At the HISS level, Sn on Zn's site near the interface of amorphous Al2O3 on ZnO(11-20) (2.3 angstroms inside the ZnO from interface 1) (remark: one site in one model; a metastable level in HSE06; the same calculation in HSE06 missed its lab check) shows an energy of the +2/+1 transition level relative to the valence-band edge of ZnO of 3.36 eV and an energy of the +1/0 transition level relative to the valence-band edge of ZnO of 3.03 eV.